Task: estimate the transition-state theory on rev-vdW-DF2//r²SCAN+rVV10 result for the reaction [C4H9S]* + Hf(NMe2)4 → NMe2* + [C4H9S]Hf(NMe2)3 (Hf(NMe2)4 = tetrakis(dimethylamido)hafnium) at a full inhibitor layer of butanethiol (bound by BuSH → C4H9S* + H*; 3.6 per nm²), less one molecule per cell, on bare CoSi2(111), ending in a Si-Co-Si trilayer (1.10 nm² cell, gas at 10 Pa) (remark: not checked against measurements; with estimated vibrations).
Answer: log10 of the rate constant of the reaction from the adsorbed state in s⁻¹ (250 °C) -8.7

Task: estimate the transition-state theory on rev-vdW-DF2//r²SCAN+rVV10 result for the reaction Hf(NMe2)4 → C8H23HfN4* + H* (by C-H scission; Hf(NMe2)4 = tetrakis(dimethylamido)hafnium) at a full inhibitor layer of phenylphosphonic acid (bound by PhPO3H2 → PC6H6O3* + ½ H2; 2.0 per nm²) on clean W(110) surface (1.48 nm² cell, gas at 10 Pa) (remark: not checked against measurements; an unconfirmed saddle; other bonds change too; the true top may be higher; with estimated vibrations).
Answer: log10 of the rate constant of the reaction from the adsorbed state in s⁻¹ (250 °C) 9.5

Q: What does transition-state theory on optB88-vdW//r²SCAN+rVV10 give for the reaction Hf(NEtMe)4 → Hf(NEtMe)3* + NEtMe* (with further changes of bonds; Hf(NEtMe)4 = tetrakis(ethylmethylamido)hafnium) on ($\bar{1}$11) facet of monoclinic HfO$_{2}$ bearing 2.3 terminal and 2.3 bridging hydroxyl (OH) groups per square nanometer (1.31 nm² cell, gas at 10 Pa) (remark: r2SCAN+rVV10 missed its lab check on sticking probabilities; crowded by its periodic images; with estimated vibrations)?
A: The log10 of the rate constant of the reaction from the adsorbed state in s⁻¹ (250 °C) is 6.1.

Task: estimate the transition-state theory on optB88-vdW//r²SCAN+rVV10 result for the reaction RuO4 → RuO3* + O* on Cu(100), with half a layer of Cl in fourfold hollows (c(2×2)) (1.01 nm² cell, gas at 10 Pa) (remark: r2SCAN+rVV10 missed its lab check on sticking probabilities; a higher saddle may lie on the way; other bonds change too; the saddle may be that of another motion; with estimated vibrations).
Answer: log10 of the rate constant of the reaction from the adsorbed state in s⁻¹ (250 °C) 3.8

Task: estimate the transition-state theory on optB88-vdW//r²SCAN+rVV10 result for the reaction Ru(cymene)(chd) → Ru(cymene)* + chd (Ru(cymene)(chd) = (1,3-cyclohexadiene)(p-cymene)ruthenium) on wurtzite CoO(0001) with 5.7 bridging OH per nm² (a model of cobalt's native oxide) (1.40 nm² cell, gas at 10 Pa) (remark: r2SCAN+rVV10 missed its lab check on sticking probabilities; a higher saddle may lie on the way; a lower path may exist; the saddle covers only part of the step; this method nearly closes the oxide's gap; with estimated vibrations).
Answer: log10 of the rate constant of the reaction from the adsorbed state in s⁻¹ (250 °C) -2.1

Q: What does transition-state theory on optB88-vdW//r²SCAN+rVV10 give for the reaction MoO2(acac)2 → C10H13MoO6* + H* (by C-H scission, with the H going to the surface's N; MoO2(acac)2 = bis(acetylacetonato)dioxomolybdenum) on clean TiN(100) (1.78 nm² cell, gas at 10 Pa) (remark: r2SCAN+rVV10 missed its lab check on sticking probabilities; crowded by its periodic images; the adsorbed molecule has a nearly broken bond; with estimated vibrations)?
A: The log10 of the rate constant of the reaction from the adsorbed state in s⁻¹ (250 °C) is 1.4.

Q: What does transition-state theory on rev-vdW-DF2//r²SCAN+rVV10 give for the reaction O-[C3H9Si]* + Ru(EtCp)2 → O-Ru(EtCp)* + [C3H9Si]EtCp (Ru(EtCp)2 = bis(ethylcyclopentadienyl)ruthenium) at a full inhibitor layer of (dimethylamino)trimethylsilane (bound by SiMe3(NMe2) + H* → SiC3H9* + C2H7N; 2.5 per nm²), less one molecule per cell, on amorphous Si$_{2}$N$_{2}$O slab bearing NH$_{2}$ (1.7 nm⁻²), OH (3.4 nm⁻²) and NH (3.4 nm⁻²) (1.18 nm² cell, gas at 10 Pa) (remark: not checked against measurements; a higher saddle may lie on the way; from a constrained structure, not a true saddle; its edge-sharing tetrahedra may be unusually reactive; one patch of a glass that a learned potential made; the slab has a lower form; with estimated vibrations)?
A: The log10 of the rate constant of the reaction from the adsorbed state in s⁻¹ (250 °C) is -24.9.

Task: estimate the transition-state theory on rev-vdW-DF2//r²SCAN+rVV10 result for the reaction [C5H7O2]* + Mo(NMe2)4 → NMe2* + [C5H7O2]Mo(NMe2)3* (Mo(NMe2)4 = tetrakis(dimethylamido)molybdenum) at a full inhibitor layer of acetylacetone (enol) (bound by Hacac + OH* → C5H7O2* + H2O; 3.6 per nm²) on amorphous Al2O3 with 7.2 OH per nm² (1.11 nm² cell, gas at 10 Pa) (remark: not checked against measurements; from a constrained structure, not a true saddle; one patch of a glass that a learned potential made; the slab has a lower form; the top may be a constrained point on the way into the layer; with estimated vibrations).
Answer: log10 of the rate constant of the reaction from the adsorbed state in s⁻¹ (250 °C) -17.4